Simulation summary

Formula; Space group; Case; expt.; Functional; Remark; Result
orthorhombic Ag2Cr3Hf4Si3O24; Pnc2, orthorhombic; -; -; DFT (r2SCAN); -; E_f -2.60 eV per atom
triclinic Gd8Sc8W7TeO48; P1, triclinic; gap: HSE06, wavelength: 193, period: 100, width: 30, height: 150; -; r²SCAN with the gap of HSE06, with independent particles; -; "n (film, λ = 193 nm) 2.19; film extinction coefficient at 193 nm 1.17"
monoclinic Ga3AlO6; Cm, monoclinic; temperature: 300, carriers: electrons, doping: 19; -; DFT (r2SCAN); -; P-wave modulus (AMSET input) 303 GPa
monoclinic cadmium metasilicate; -; -; density 5.1 g/cm³ (monoclinic, 298 K); DFT (r2SCAN); -; "volumetric mass density 4.92 g/cc; energy relative to competing phases -8 meV atom⁻¹; E_coh 5.22 eV per atom"
tetragonal K2NpO4; I4/mmm, tetragonal; -; -; r²SCAN+U; -; "volumetric mass density 5.16 g/cc; energy relative to competing phases -76 meV atom⁻¹"
orthorhombic YAcO3; Pnma, orthorhombic; -; -; PBE0; -; net spin moment 0.00 μB/atom
γ-Fe2SiO4; Fd-3m; -; -; r²SCAN+U; -; calculated E_g (direct) 2.70 eV
Sr3Sc2Ir2O12; P42/n; -; -; hybrid DFT (HSE06); -; calculated bandgap energy 1.19 eV
double perovskite La2NiIrO6; -; -; -; Meep, on r²SCAN+U with the gap of HSE06; -; "polarization extinction ratio (PER) of the wire grid at 248 nm 6.9 dB; wire grid polarizer transmission (248 nm) 78 %"
trigonal RbNaNb2Se4; P-3m1, trigonal; -; -; r²SCAN+rVV10; -; calculated E_g (direct) 1.27 eV
Mo8BS16Br3; R32; -; -; r²SCAN+rVV10; -; bulk elastic modulus 42 GPa
cubic BaCaSi; F-43m, cubic; (111)-oriented surface; -; r²SCAN+rVV10; -; specific surface energy 0.50 J/m2
Pb2Se11; P1; -; -; r²SCAN+rVV10; -; bulk elastic modulus 17 GPa
tetragonal Ta2Zn3Al14Ge; P4/nmm, tetragonal; -; -; DFT (r2SCAN); -; V/N 15.8 A^3/atom
tetragonal MnAl2CrN4; I-4, tetragonal; -; -; DFT (r2SCAN); -; E_f -1.00 eV per atom
Pt2VO6; C2/m; -; -; r²SCAN+U; -; E_f -1.29 eV per atom
orthorhombic barium cuprate; Cmcm, orthorhombic; -; -; r²SCAN+U; -; net spin moment 0.00 μB/atom
Lu2CuMnO6; P21/c; -; -; r²SCAN+U with independent particles and r²SCAN+U's gap, where absorption reaches 1 per μm; by direct transitions alone, 0.34 eV above the indirect gap; photon energy at which the absorption coefficient reaches 1 μm⁻¹ 1.54 eV
orthorhombic Ba3GeO4; Pmn2_1, orthorhombic; -; -; hybrid DFT (HSE06); -; "calculated E_g (direct) 3.79 eV; calculated band gap including spin-orbit coupling 3.54 eV"
orthorhombic Pb2Zn4O7; Pna2_1, orthorhombic; temperature: 300; -; Boltzmann equation in PET-MAD, on a structure that the potential relaxed and DFT didn't; -; mean relative phonon linewidth at 300 K (BTE, machine-learning potential) 9.75 %
cubic Ra2TiSnO6; Fm-3m, cubic; (221)-oriented surface; -; DFT (r2SCAN); -; specific surface energy 1.46 J/m2
trigonal PbTiMoO6; P3, trigonal; -; -; r²SCANh; -; net spin moment 0.00 μB/atom
tetragonal BaAg2O2; I4_1/amd, tetragonal; carriers: electrons; -; a model fitted to full electron-phonon transport (PBEsol, on bands fitted to HSE06's); -; highest direction-averaged electron power factor (PF), modelled by a fit to full matrix elements 3.2 μW/(cm K²)
HfTa2Nb5; P4/mmm; no spin; -; DFT (r2SCAN); -; V/N 18.5 A^3/atom
orthorhombic Cs2Cd3Te4; Ibam, orthorhombic; temperature: 300; -; r²SCAN+rVV10; -; "highest principal lattice thermal conductivity (LTC) at 300 K from an r2SCAN phonon BTE calculation 0.58 W/m·K; r2SCAN-BTE orientationally averaged lattice thermal conductivity at 300 K in the isotopically pure limit 0.53 W/m·K; four-phonon contribution to the total scattering rate of heat-carrying phonons at 300 K (BTE, r2SCAN) 14.7 %; r2SCAN BTE mean free path Λ_50 at 50% thermal conductivity accumulation at 300 K 12.0 nm; a-axis lattice thermal conductivity at 300 K (r2SCAN, phonon BTE) 0.56 W/m·K; phonon thermal conductivity along b at 300 K from r²SCAN Boltzmann transport calculations 0.58 W/m·K"
trigonal MoAs2Te2; P3m1, trigonal; -; -; r²SCAN+rVV10; -; calculated bandgap energy 0.65 eV
monoclinic NbO2I; Cm, monoclinic; -; -; r²SCAN, static, by perturbation theory; -; "static powder d_eff 36.47 pm/V; max. static d_eff (all polarizations parallel) 71.05 pm/V"
LiBeP; F-43m; -; -; r²SCAN+rVV10; -; net spin moment 0.00 μB/atom
monoclinic Ag2Ni3Mn3FePd(PO4)6; C2, monoclinic; -; -; r²SCAN+U; -; V/N 11.4 A^3/atom
hexagonal Sr2(NO3)(OH)3; P-62m, hexagonal; -; -; DFT (r2SCAN); -; E_f -1.69 eV per atom
monoclinic SrHoNiH5; P2_1/m, monoclinic; -; -; DFT (r2SCAN); -; E_f -0.59 eV per atom
monoclinic W2TeSeS2; Pm, monoclinic; -; -; r²SCAN+rVV10; -; "rigidity modulus 32 GPa; elastic modulus 79 GPa"